Calculated properties

Crystal; Symmetry; Case; Theory; Remark; Result; expt.
TiNiCuSi₂; I4̄m2; with the lattice vectors of ZrNiCuSi₂; DFT (PBEsol); -; lowest optical phonon at the zone centre (negative if imaginary) 146.8 cm⁻¹; -
SnGe5; Imm2; +4.5% biaxial strain in the (010) plane, other dimensions held; GFN1-xTB (tight binding); -; lowest optical phonon at the zone centre (negative if imaginary) 60.98 cm⁻¹; -
K₅H₄Br; Immm; -; DFT (r2SCAN); -; "lowest optical phonon at the zone centre (negative if imaginary) 12.06 cm⁻¹; mean electronic relative permittivity 2.538; long-wavelength refractive index (mean over directions) 1.593"; -
CaCd₂Sb₂; P3̄m1; under an applied pressure of 4 GPa; DFT (PBEsol); -; lowest optical phonon at the zone centre (negative if imaginary) 52.60 cm⁻¹; -
Ga₄AlSb₄As; I4̄m2; -; DFT (PBEsol); -; lowest optical phonon at the zone centre (negative if imaginary) 44.31 cm⁻¹; -
Cd3Zn2STe4; Cm; -1.2% biaxial strain in the (010) plane; hybrid DFT (HSE06); -; lowest optical phonon at the zone centre (negative if imaginary) 34.37 cm⁻¹; -
ZrO2; P42/nmc; +3% shear strain between [100] and [001]; DFT (PBEsol); -; "lowest optical phonon at the zone centre (negative if imaginary) 120.8 cm⁻¹; mean lattice thermal conductivity at 300 K 5.451 W/(m K); lattice thermal conductivity across the c axis at 300 K 6.028 W/(m K); lattice thermal conductivity along the c axis at 300 K 4.298 W/(m K); mean lattice thermal conductivity at 300 K with a single isotope of each element 5.471 W/(m K)"; "unstrained ZrO2 (P42/nmc): thermal conductivity 2.3 W/(m K) (TZP ceramic); unstrained ZrO2 (tetragonal (Y-TZP), P42/nmc): thermal conductivity 3 W/(m K) (ceramic, yttria-stabilised); unstrained ZrO2 (tetragonal, P42/nmc): thermal conductivity 3 W/(m K) (ceramic, yttria-stabilised (Y-TZP))"
TiCoGe; P-62m; -2.4% uniaxial strain along [11-20]; DFT (r2SCAN); -; lowest optical phonon at the zone centre (negative if imaginary) 30.13 cm⁻¹; -
Rb₂Na₂HgAs₂; R3̄m; with the lattice vectors of K₂Na₂HgAs₂; hybrid DFT (HSE06); -; lowest optical phonon at the zone centre (negative if imaginary) 25.19 cm⁻¹; -
TaSi; I4₁md; with the lattice vectors of TaAs; hybrid DFT (HSE06); -; lowest optical phonon at the zone centre (negative if imaginary) 92.68 cm⁻¹; -
Pd₂Te; P6₃/mmc; -; MACE-MPA-0 (machine-learned potential); -; lowest optical phonon at the zone centre (negative if imaginary) 73.02 cm⁻¹; -
MgZnSe₂; R3̄m; -; PET-MAD-S 1.6 (machine-learned potential); -; lowest optical phonon at the zone centre (negative if imaginary) 63.96 cm⁻¹; -
CoPdPt₂N; P4/mmm; -; hybrid DFT (HSE06); doubtful; lowest optical phonon at the zone centre (negative if imaginary) -172.7 cm⁻¹; -
half-Heusler MgCuSb; F4̄3m; -; DFT-LDA; -; lowest optical phonon at the zone centre (negative if imaginary) 171.0 cm⁻¹; -
BaSr₃Mg₂As₄; Cm; -; DFT (r2SCAN); -; "lowest optical phonon at the zone centre (negative if imaginary) 68.68 cm⁻¹; mean electronic relative permittivity 7.611; long-wavelength refractive index (mean over directions) 2.759"; -
Rb2CdF2I2; I4/mmm; -; B3LYP+SOC; doubtful: it relaxed to a cell whose proportions differ from the given one's by over 8%; lowest optical phonon at the zone centre (negative if imaginary) 34.16 cm⁻¹; -